Within RPBE, B at the (10-13)[1-210] symmetric tilt grain boundary in hcp Ru (one solute atom per 0.67 nm²) (remark: the same calculation in r2SCAN missed its lab check) is found to have a lowest segregation energy, referenced to an interstitial site in bulk Ru (negative values favour segregation) of -1.81 eV.